DFT-r2SCAN predicts that a near-interface N vacancy complexed with 2 H atoms at Si3N4/Si(001) (0.3 Å into the a-Si3N4 from interface 1) (remark: one site in one model; the carrier is trapped on other atoms nearby; the defect moves or rebonds away from this site; not checked against measurements) has a dissociation energy into 2 free H atoms, Fermi level at the VBM of Si of 8.11 eV.